Relaxed structures from a DFT study of the gas-phase oxidative addition Ir(EtCp)(CO) + SiH4 → IrH(EtCp)(SiH3)(CO)

They can include metastable forms and fragments. Learned potentials proposed many of the starting structures.

A free molecule (8 C, 13 H, 1 Ir, 1 O and 1 Si atoms, singlet), relaxed in ωB97X-D3(BJ):
24
pbc="F F F"
Ir 1.038 0.095 0.921
C -1.534 0.891 -1.995
H -2.543 1.238 -2.26
H -1.023 1.704 -1.457
H -0.99 0.704 -2.934
C -1.607 -0.366 -1.132
H -2.094 -1.181 -1.696
H -2.243 -0.185 -0.251
C -0.267 -0.869 -0.666
C -0.041 -1.775 0.434
H -0.815 -2.197 1.073
C 1.358 -2.105 0.468
H 1.837 -2.777 1.179
C 2.006 -1.373 -0.558
H 3.071 -1.392 -0.786
C 1.005 -0.601 -1.249
H 1.189 0.054 -2.1
C 2.01 1.665 1.039
O 2.604 2.644 1.12
H 1.319 -0.037 2.477
Si -0.728 1.263 1.917
H -1.72 0.319 2.517
H -0.326 2.202 3.002
H -1.506 2.08 0.936
